Simulation summary

Compound  Space group  System  Method  Remark  Result  experimental value
Al₃Mo₂  I4/mmm, tetragonal  (001) biaxial strain, ε = -2.4%  OFR2  -  volume per atom 14.7 Å³/atom  -
Ti₃Zr₂Si₄  P2₁/c, monoclinic  -  PET-OMAD-S (machine-learned potential)  -  lowest zone-center optical phonon frequency (negative if imaginary) 146.3 cm^-1  -
ordered ZnS₀.₅Se₀.₅  Cm, monoclinic  -  GGA-PBEsol  -  computed minimum direct band gap 1.592 eV  -
ordered PbSe₀.₅Te₀.₅  R3̄m, rhombohedral  -  r²SCAN+rVV10  doubtful: it includes the strain energy of another functional's geometry  relative energy vs. P4/mmm ordering -30.33 meV/atom  -
Hf₃Si₂  P4/mbm, tetragonal  -  PET-OMat-S (machine-learned potential)  -  lowest zone-center optical phonon frequency (negative if imaginary) 98.20 cm^-1  -
Hf3Fe2Ni  I4/mmm  I4/mmm order with 67% unlike pairs  vdW-DF3-opt1  -  volume per atom 15.0 Å³/atom  -
MgZnAl4O8  F-43m  at 8 GPa  MS1  -  volume per atom 9.2 Å³/atom  -
BaAu2P2  I4/mmm  -  r²SCAN  -  heat of formation -0.52 eV atom⁻¹  -
V₃TaO₈  R3̄, rhombohedral  -  HSE  -  magnetization M 0.33 μ_B/atom  -
NbAu6Ag  C2/m  -2.4% uniaxial strain along [001]  r²SCAN  -  electronic density of states near the Fermi level (within about 0.2 eV) 0.428 states/eV per atom; strain-induced change in total energy 2.066 meV/atom; σ (uniaxial, tension positive) -1.511 GPa  -
NiCoTi₆  P6̄m2, hexagonal  -  MACE-MPA-0 (machine-learned potential)  -  volume per atom 15.5 Å³/atom  -
Al₃In₂PAs₄  Imm2, orthorhombic  -  HSE  -  computed bandgap 1.93 eV  -
MoHfSe₃Te  Pm, monoclinic  -  r²SCAN+rVV10  -  electronic density of states near the Fermi level (within about 0.4 eV) 0.356 states/eV per atom; spin polarisation of the electronic states near the Fermi level 68.34 %; maximum local spin moment 1.849 Bohr magnetons  -
VCsCl₃  P6₃/mmc, hexagonal  -  PBEsol+DMFT  -  computed bandgap 2.04 eV  -
Sn₂Mn₃O₂  R3̄m, rhombohedral  -  GGA-PBEsol  -  magnetization M 0.71 μ_B/atom  -
AgCu7O4  C2/m  -  r²SCAN  -  D_calc 6.337 g cm⁻³; mean distance to the closest neighbouring atom 1.862 angstrom; lattice parameter a 6.305 angstrom; unit-cell edge length b 5.862 angstrom; lattice constant c 8.819 angstrom; lattice parameter β (conventional cell) 97.46 degrees  -
LaF₃  P6₃/mmc, hexagonal  uniaxial [0001] strain of +2%  GGA-PBEsol  -  optical absorption threshold at 10 per micron 6.530 eV; reflectivity at 589 nm 7.491 %; refractive index at a wavelength of 589 nm 1.754; extinction coefficient at 589 nm 0.000; refractive index at a wavelength of 193 nm 2.261; extinction coefficient at 193 nm 0.042  unstrained LaF3 (P-3c1): refractive index = 1.613 (at 435 nm)
BiCa₂I  Imma, orthorhombic  -  r²SCAN  -  D_calc 4.910 g cm⁻³; mean distance to the closest neighbouring atom 3.180 angstrom; lattice parameter a 9.249 angstrom; unit-cell edge length b 13.23 angstrom; lattice constant c 9.200 angstrom  -
Mo₂TiS₈  P3̄m1, trigonal  -  r²SCAN+D3(BJ)  -  heat of formation -0.56 eV atom⁻¹  -
Rh₃Mn₂Ge  P3̄m1, trigonal  -  GGA-PBEsol  -  heat of formation -0.34 eV atom⁻¹  -
Pb4HfZr3S12  Pm  -  MACE-MPA-0 (machine-learned potential)  -  volume per atom 24.7 Å³/atom  -
BaNaTeF  P4/nmm, tetragonal  -  PET-MAD-S 1.6+D3(BJ) (machine-learned potential)  without LO-TO splitting  top zone-centre optical mode 294 cm^-1  -
Cu₃Pd₅  P4/mmm, tetragonal  fixed Au₅Cu₃ cell  r²SCAN+SOC  -  electronic density of states near the Fermi level (within about 0.2 eV) 0.948 states/eV per atom  -
C₅FeO₅  C2/c, monoclinic  -  LDA  doubtful  hole effective mass (harmonic mean over directions) 6.589 mₑ  -